According to r2SCAN+SOC, Hg3Sr in P63/mmc (r2SCAN structure) has a resistivity–mean free path product for transport along a, constant-λ approximation of 18.7 ×10⁻¹⁶ Ω m², a ρ₀λ product along c (constant mean free path approximation) of 16.7 ×10⁻¹⁶ Ω m² and a ρ×λ figure of merit (constant mean free path, from the isotropic average of the conductivity tensor) of 18.0 ×10⁻¹⁶ Ω m².
According to LDA, a superlattice of alternating (001) layers of rock-salt MgO and CaO (1 and 1 cation planes in turn, stress-free, space group P4/mmm, pseudocubic axes a ≤ b) (remark: the same calculation in r2SCAN+rVV10 missed its lab check) has an a-axis soft-mode frequency of 153 cm-1, a wavenumber of the soft transverse optical phonon polarised along b of 153 cm-1, a soft phonon frequency for polarization along c of 138 cm-1, a fraction of the a-axis ionic permittivity due to the soft mode of 0.91, a b-axis soft-mode contribution normalized to the b-axis ionic dielectric constant of 0.91 and a fraction of the c-axis ionic permittivity due to the soft mode of 0.95.
At the rev-vdW-DF2 with HSE06 band edges level, lead on a lattice site (PbSi) in silicon-I (with the pure elements as reservoirs) (remark: not checked against measurements) shows a formation energy for EF in the middle of the band gap of 1.61 eV and a q minimizing the formation energy E_f(q) at EF = Eg/2 above the VBM of 0.00 e.
According to HSE06 ΔSCF, a Si atom (bonded to 3 O at 1.71 to 1.84 Å; 0.0 Å from the defect's centre; 4.7 Å into the amorphous SiO2 from the interface at the Si face (0001) of 4H-SiC) at a Si dangling bond (backed by three O) (charge -1; 4.7 Å into the amorphous SiO2 from the interface at the Si face (0001) of 4H-SiC) in a stack of SiO2/4H-SiC (polar faces) (remark: atoms' shifts narrowly missed their lab check; one small model of the interface; the frozen core made Si's shifts 12% too large in test molecules) has a XPS binding-energy shift of Si 2p from the same atom's defect-free value of -2.98 eV.